Calculated properties

crystal & symmetry & case & theory & remark & result \\
\hline
Mo6As5P & P-62m & - & DFT (PBEsol) & - & lowest optical phonon at the zone centre (negative if imaginary) 132.8 cm⁻¹ \\
AlWS$_{4}$ & Cmmm, no. 65 & under +1.8% shear between [100] and [001] & hybrid DFT (HSE06) & - & lowest optical phonon at the zone centre (negative if imaginary) -225.8 cm⁻¹ \\
Be2SnSiAs4 & I-4 & +0.8% biaxial strain in the (110) plane & hybrid DFT (HSE06) & - & lowest optical phonon at the zone centre (negative if imaginary) 101.8 cm⁻¹ \\
NiHf$_{5}$ & P4/mmm, no. 123 & - & MACE-MPA-0 (machine-learned potential) & - & lowest optical phonon at the zone centre (negative if imaginary) 47.03 cm⁻¹ \\
BiMg$_{2}$N & R$\bar{3}$m, no. 166 & - & DFT (LDA) & - & lowest optical phonon at the zone centre (negative if imaginary) 42.43 cm⁻¹ \\
Ni5PdB6 & Cm & - & DFT (PBEsol) & - & lowest optical phonon at the zone centre (negative if imaginary) 148.6 cm⁻¹ \\
Li$_{4}$Cs$_{2}$PSb & Pmm2, no. 25 & - & DFT (PBEsol) & - & lowest optical phonon at the zone centre (negative if imaginary) 28.27 cm⁻¹ \\
ScSeF & P6$_{3}$/mmc, no. 194 & - & DFT (r2SCAN) & - & lowest optical phonon at the zone centre (negative if imaginary) 94.81 cm⁻¹; mean lattice thermal conductivity at 300 K 2.007 W/(m K); lattice thermal conductivity across the c axis at 300 K 1.863 W/(m K); lattice thermal conductivity along the c axis at 300 K 2.296 W/(m K); mean lattice thermal conductivity at 300 K with a single isotope of each element 2.018 W/(m K) \\
Hg3Mn3Se4Te2 & P3m1 & - & MACE-MPA-0 (machine-learned potential) & not the ground state & lowest optical phonon at the zone centre (negative if imaginary) 16.34 cm⁻¹ \\
AlB2-type yttrium diboride & - & - & DFT (r2SCAN) & - & lowest optical phonon at the zone centre (negative if imaginary) 351.7 cm⁻¹ \\
ZrK$_{3}$NaSe$_{4}$ & P$\bar{4}$3m, no. 215 & - & DFT (PBEsol) & - & lowest optical phonon at the zone centre (negative if imaginary) -66.53 cm⁻¹; mean electronic relative permittivity 2.789; long-wavelength refractive index (mean over directions) 1.670; birefringence (extraordinary less ordinary index) 0.000 \\
Cd$_{3}$BeTe$_{4}$ & Pmm2, no. 25 & - & DFT (PBEsol) & - & lowest optical phonon at the zone centre (negative if imaginary) 31.50 cm⁻¹; mean lattice thermal conductivity at 300 K 4.182 W/(m K); mean lattice thermal conductivity at 300 K with a single isotope of each element 4.251 W/(m K) \\